First-principles data

When ordered GeS$_{0.2}$Se$_{0.6}$Te$_{0.2}$ (R3m) (R3m order with 7% unlike pairs) is calculated with GAM (remark: doubtful: it includes the strain energy of another functional's geometry), the ΔE relative to the R3m ordered structure (29% unlike pairs) is 0.580 meV per atom.